Calculated properties

| compound | space group | case | theory | remark | result |
|---|---|---|---|---|---|
| 4H-silicon carbide | P6_3mc | complex formed by a substitutional gallium impurity at the silicon site and a substitutional boron impurity at the silicon site (Ga_Si–B_Si), 4H polytype, charge -1, spin 1/2, on the hexagonal site of Si and the hexagonal site of Si, about C1 symmetry, nucleus: Si with 4 C at 1.88 to 1.90 Å, 1.89 Å from the atom with the most spin | PBEsol on HSE06 geometries | - | Voronoi spin population of the atom 0.006 electrons |
| orthorhombic HfO2 (hafnia) | Pca2_1 | complex formed by a missing oxygen atom and a substitutional fluorine impurity at the oxygen site (v_O–F_O), charge 0, spin 1/2, on the O site with 3 Hf at a mean 2.10 Å and the O site with 4 Hf at a mean 2.18 Å, about C1 symmetry, nucleus: Hf with 7 O at 2.03 to 2.26 Å, 5.9 Å from the atom with the most spin | HSE | the electron may be partly the host's own | Voronoi spin population of the atom 0.003 electrons; d-orbital spin population in the atom's PAW sphere 0.003 electrons |